parallel bilayer of CdCl2 on GaSe in AbbA AbC stacking, sites lettered from the bottom, anions in capitals, strained to a common lattice by optB86b-vdW (remark: not checked against measurements; sensitive to the choice of valence shells) => relative energy (AbbA BcA stacking taken as zero) 62.77 meV per unit cell, interlayer distance between facing atomic planes 3.723 Å
Ga-Zn-O in the amorphous phase (Ga:Zn at. ratio 1:5), Zn atom (bonded to 3 O and 1 H; to 4 O without the defect; 1.71 Å from the defect) (the higher in shift of 2 such) at an O vacancy holding two H (charge 0; as two H on metals; the missing O was bonded to 1 Ga and 3 Zn; nearest metals Ga at 1.8 Å, Zn at 2.0 Å, Zn at 2.7 Å, Zn at 2.8 Å and Zn at 3.1 Å) by r²SCAN (remark: not checked against measurements; a learned potential made the glass; with the core hole its sign may differ) => Zn 1s XPS binding energy shift (initial-state approximation) referenced to the mean of all Zn sites in the defect-free film 0.62 eV, change in the atom's initial-state Zn 1s binding energy on introducing the defect 0.74 eV
monoclinic zirconium(IV) oxide [P2₁/c], pair made of Al on the Zr site and C on the O site, charge +3, on the O site with 3 Zr at 2.05 to 2.16 Å by r²SCAN => net Bader charge of one oxygen atom located 3.6 Å from the center of the defect, for the higher-valued of 2 kinds of site there -1.30 e, q_Bader(Zr) for one atom 3.6 Å from the defect center 2.68 e, average Bader charge of 2 Zr atoms 3.7 Å from the defect center 2.66 e, q_Bader(Zr) for one atom 3.8 Å from the defect center 2.66 e, q_Bader(O) for one atom 3.9 Å from the defect center -1.34 e, q_Bader(O) for one atom 5.6 Å from the defect center -1.33 e
SiI transfer from adsorbed cyclo[CH(SiI)CHCHCHCH] to the Si-terminated C49-TiSi₂(021) surface (axes a < c < b) to leave adsorbed Cp by harmonic transition-state theory on r2SCAN+rVV10//rev-vdW-DF2 (remark: the same calculation in rev-vdW-DF2 missed its lab check on barriers) => log10 of the forward rate constant in s⁻¹ at 200 °C 6.0, log10 of the forward rate constant in s⁻¹ at 300 °C 7.4, log10 of the forward rate constant in s⁻¹ at 400 °C 8.4, log10 of the reverse rate coefficient in s⁻¹ per surface site at 300 °C, for unit coverages of the reacting species 6.7
amorphous InGaZnO₄ with 6.9 OH/nm², band of the O-H stretch of hydrogen-bonded OH bonded to Sn (one mode per cell) at the reacting site after the step O-SnMe3* + H2O → O-SnMe2(OH)* + CH4 (earlier: SnMe4 binds at O-H and loses Me as CH4), 1.2 nm² cell by r2SCAN+rVV10 (remark: such values missed their lab check in r2SCAN+rVV10; one small patch, and a learned potential made the glass; the product may have lower forms; rough for a hydrogen-bonded group) => band position with Morse anharmonic correction 3176 cm⁻¹
the reaction Ir(MeCp)* → Ir(cyclo[C(CH2)CHCHCHCH])* + H* on Ir(100) by harmonic transition-state theory on RPBE//rev-vdW-DF2 (remark: an adsorbate's ring lies on the surface, and has nearly left its metal; the barrier may be too low, as DFT didn't follow the whole path) => log10 of the reverse rate coefficient in s⁻¹ per surface site at 300 °C, for unit coverages of the reacting species 3.7
In-Ga-O in the amorphous phase (In:Ga at. ratio 1:2), Ga atom (bonded to 4 O at 1.80 to 1.90 Å) (the highest in coupling of 5 such), defect-free, quenched sample 6 by HSE06 on r2SCAN geometries (remark: such values missed their lab check; a learned potential made the glass) => ⁷¹Ga quadrupolar coupling constant C_Q 22.8 MHz
a Ge dangling bond (backed by three Ge) near the interface of SiO2 on Ge(001), 0.7 Å into the Ge from interface 1, total charge 0, reaction: Ge• + HF → Ge-F + H by r2SCAN+rVV10 (remark: one path at one site in one model; an end point may not be fully relaxed; not checked against measurements) => total-energy change from separated reactants to separated products 1.22 eV